With r2SCAN meta-GGA, we obtain for an O atom (bonded to 2 Ga and 1 Zn; 3.87 Å from the defect) at interstitial H (charge +1; as a hydroxyl; nearest metals Zn at 2.4 Å, Zn at 2.5 Å, In at 2.7 Å, Ga at 2.7 Å and Zn at 2.8 Å) in amorphous InGaZnO4 (cooled at 3 K/ps) (remark: not checked against measurements; a learned potential made the glass; includes a lasting rearrangement of the glass; without the cell's charged background, about 0.2 eV higher per unit of positive charge; with the core hole its sign may differ) an O 1s binding energy shift without final-state effects, relative to the O average in the defect-free film of -0.07 eV and an O 1s binding energy shift without final-state effects, relative to the same atom in the absence of the defect of -0.10 eV.

Calculations on an O atom (bonded to 3 Ga; 3.22 Å from the defect) at an O vacancy holding one H (charge -1; as H on metal; the missing O was bonded to 3 Ga; nearest metals Ga at 1.1 Å, Ga at 1.6 Å, Ga at 2.5 Å, Ga at 3.1 Å and Ga at 3.4 Å) in amorphous form of Ga2O3 with r2SCAN meta-GGA (remark: not checked against measurements; a learned potential made the glass; metals trap two of the electrons, and in HSE06 such forms are almost never as stable as charge +1; without the cell's charged background, about 0.2 eV higher per unit of positive charge; with the core hole its sign may differ) yield an O 1s binding energy shift without final-state effects, relative to the O average in the defect-free film of 0.07 eV and an O 1s binding energy shift without final-state effects, relative to the same atom in the absence of the defect of -0.19 eV.

Calculations on an O atom (bonded to 1 In, 1 Ga and 1 Zn; 1.75 Å from the defect) at interstitial H (charge +1; as a hydroxyl; nearest metals Zn at 2.6 Å, In at 2.6 Å, In at 2.8 Å, Zn at 2.8 Å and Ga at 3.0 Å) in a-In–Ga–Zn–O with cation ratio In:Ga:Zn = 1:1:2 with r2SCAN meta-GGA (remark: not checked against measurements; a learned potential made the glass; without the cell's charged background, about 0.2 eV higher per unit of positive charge; with the core hole its sign may differ) yield an O 1s binding energy shift without final-state effects, relative to the O average in the defect-free film of 0.20 eV and an O 1s binding energy shift without final-state effects, relative to the same atom in the absence of the defect of 0.51 eV.

With r2SCAN meta-GGA, we obtain for an O atom (bonded to 3 In and 1 Ga; to 2 In and 1 Ga without the defect; 2.71 Å from the defect) at an O vacancy holding one H (charge -1; as H on metal; the missing O was bonded to 3 In and 1 Ga; nearest metals In at 1.7 Å, Ga at 2.2 Å, In at 2.2 Å, Ga at 2.5 Å and Ga at 3.5 Å) in non-crystalline In-Ga oxide of metal composition In:Ga = 2:1 (remark: not checked against measurements; a learned potential made the glass; metals trap two of the electrons, and in HSE06 such forms are almost never as stable as charge +1; without the cell's charged background, about 0.2 eV higher per unit of positive charge; with the core hole its sign may differ) an O 1s binding energy shift without final-state effects, relative to the O average in the defect-free film of -0.13 eV and an O 1s binding energy shift without final-state effects, relative to the same atom in the absence of the defect of 0.23 eV.

With r2SCAN meta-GGA, we obtain for an O atom (bonded to 3 In and 1 Zn; 2.88 Å from the defect) at an O vacancy holding two H (charge +2; as one H on metal and a hydroxyl; the missing O was bonded to 2 In, 1 Ga and 1 Zn; nearest metals Zn at 1.9 Å, In at 2.2 Å, Ga at 2.4 Å, In at 2.6 Å and Zn at 3.2 Å) in a-In–Ga–Zn–O with cation ratio In:Ga:Zn = 2:1:2 (remark: not checked against measurements; a learned potential made the glass; without the cell's charged background, about 0.2 eV higher per unit of positive charge; with the core hole its sign may differ) an O 1s binding energy shift without final-state effects, relative to the O average in the defect-free film of 0.24 eV and an O 1s binding energy shift without final-state effects, relative to the same atom in the absence of the defect of 0.09 eV.

Calculations on an O atom (bonded to 2 Ga and 2 Zn; 2.89 Å from the defect) at an O vacancy holding one H (charge -1; as H on metal; the missing O was bonded to 2 Ga and 2 Zn; nearest metals Zn at 1.9 Å, Ga at 2.1 Å, Ga at 2.1 Å, Zn at 2.2 Å and Zn at 3.2 Å) in non-crystalline Ga-Zn oxide of metal composition Ga:Zn = 1:1 with r2SCAN meta-GGA (remark: not checked against measurements; a learned potential made the glass; metals trap two of the electrons, and in HSE06 such forms are almost never as stable as charge +1; without the cell's charged background, about 0.2 eV higher per unit of positive charge; with the core hole its sign may differ) yield an O 1s binding energy shift without final-state effects, relative to the O average in the defect-free film of 0.07 eV and an O 1s binding energy shift without final-state effects, relative to the same atom in the absence of the defect of -0.04 eV.

Calculations on an O atom (of a hydroxyl; neighbours In at 2.17 Å (which has 6 O), In at 2.24 Å (6 O), In at 2.34 Å (6 O); H at 0.973 Å; 0.97 Å from the defect) at an O vacancy holding two H (charge +2; as one H on metal and a hydroxyl; the missing O was bonded to 3 In and 1 Zn; nearest metals In at 2.0 Å, In at 2.5 Å, In at 2.6 Å, Zn at 2.6 Å and In at 3.6 Å) in a-In–Ga–Zn–O with cation ratio In:Ga:Zn = 5:1:3 with r2SCAN meta-GGA (remark: not checked against measurements; a learned potential made the glass; without the cell's charged background, about 0.2 eV higher per unit of positive charge; with the core hole its sign may differ) yield an O 1s binding energy shift without final-state effects, relative to the O average in the defect-free film of 0.96 eV and an O 1s binding energy shift without final-state effects, relative to the same atom in the absence of the defect of 1.81 eV.

With r2SCAN meta-GGA, we obtain for an O atom (bonded to 3 In and 1 Ga; 3.62 Å from the defect) at an O vacancy holding two H (charge +2; as one H on metal and a hydroxyl; the missing O was bonded to 2 In and 1 Ga; nearest metals Ga at 1.9 Å, In at 2.3 Å, In at 2.3 Å, Ga at 3.6 Å and In at 3.7 Å) in non-crystalline In-Ga oxide of metal composition In:Ga = 1:1 (remark: not checked against measurements; a learned potential made the glass; without the cell's charged background, about 0.2 eV higher per unit of positive charge; with the core hole its sign may differ) an O 1s binding energy shift without final-state effects, relative to the O average in the defect-free film of 0.63 eV and an O 1s binding energy shift without final-state effects, relative to the same atom in the absence of the defect of 0.52 eV.

Calculations on an O atom (bonded to 1 In and 2 Ga; 3.66 Å from the defect) at an O vacancy holding one H (charge -1; as H on metal; the missing O was bonded to 1 In, 1 Ga and 1 Zn; nearest metals In at 2.2 Å, In at 2.6 Å, Ga at 3.3 Å, Zn at 3.6 Å and Ga at 3.8 Å) in a-In–Ga–Zn–O with cation ratio In:Ga:Zn = 2:1:1 with r2SCAN meta-GGA (remark: not checked against measurements; a learned potential made the glass; it may ionize in a larger cell; metals trap two of the electrons, and in HSE06 such forms are almost never as stable as charge +1; includes a lasting rearrangement of the glass; without the cell's charged background, about 0.2 eV higher per unit of positive charge; with the core hole its sign may differ) yield an O 1s binding energy shift without final-state effects, relative to the O average in the defect-free film of -0.17 eV and an O 1s binding energy shift without final-state effects, relative to the same atom in the absence of the defect of -0.03 eV.

Calculations on an O atom (bonded to 1 In and 3 Zn; 2.68 Å from the defect) at an O vacancy holding two H (charge +2; as one H on metal and a hydroxyl; the missing O was bonded to 1 In and 3 Zn; nearest metals Zn at 1.8 Å, In at 2.0 Å, Zn at 2.4 Å, Zn at 2.4 Å and In at 3.6 Å) in amorphous In-Ga-Zn oxide (In:Ga:Zn = 5:1:6) with r2SCAN meta-GGA (remark: not checked against measurements; a learned potential made the glass; includes a lasting rearrangement of the glass; without the cell's charged background, about 0.2 eV higher per unit of positive charge; with the core hole its sign may differ) yield an O 1s binding energy shift without final-state effects, relative to the O average in the defect-free film of 0.16 eV and an O 1s binding energy shift without final-state effects, relative to the same atom in the absence of the defect of -0.15 eV.